Calculated properties

r2SCAN+rVV10 run on GaHfSbO6 [P2_1, No. 4] finished: magnetization M = 0.00 Bohr magnetons per atom
r2SCAN meta-GGA run on V3GeH [P42/mmc] finished: magnetization M = 0.00 Bohr magnetons per atom
r2SCAN+rVV10 run on Y2ZrGeSe6 [P2/c, No. 13] finished: magnetization M = 0.00 Bohr magnetons per atom
r2SCAN+rVV10 run on PdCrSe3 [P3, No. 143] (remark: the magnetic order is undecided) finished: magnetization M = 0.60 Bohr magnetons per atom